DFT results

WPdPt (Cmcm), +1.2% (100) biaxial strain
functional: PBEsol
cell volume per atom: 15 Å3/atom

LaZnAl (Imma)
functional: r2SCAN+SOC
cell volume per atom: 22 Å3/atom

ordered AgAl₀.₅Ga₀.₅STe (P1)
functional: PET-MAD-S 1.6 (machine-learned potential)
cell volume per atom: 26 Å3/atom

LaNiSi (I4₁md)
functional: LDA
cell volume per atom: 19 Å3/atom